First-principles data

Within r2SCAN, the C15 ZrW2(111) surface is found to have a surface energy per unit area of 3.25 J/m2.
The (10-13) surface of RbCu4S4 [P-3m1] was studied in PBE, where its surface energy per unit area equals 0.23 J/m2.
Within r2SCAN+rVV10, the barium disulfide(111) surface [C2/c] is found to have a surface energy per unit area of 0.47 J/m2.
Within r2SCAN, a (111) slab of cesium iridium silicide CsIr2Si2 [Fddd] is found to have a surface energy per unit area of 0.48 J/m2.
The (0001) surface of BaTh2Au2Si4 [P-6m2] (another cut) was studied in PBE, where its surface energy per unit area equals 1.03 J/m2.
A (0001) slab of barium copper sulfide Ba2CuS [P-3m1] was studied in PBE, where its surface energy per unit area equals 0.33 J/m2.
The (111) surface of B2 ScPt [Pm-3m] was studied in PBE, where its surface energy per unit area equals 1.33 J/m2.
A (0001) slab of lanthanum copper sulfide La4Cu2S3 [P-3m1] was studied in PBE, where its surface energy per unit area equals 1.03 J/m2.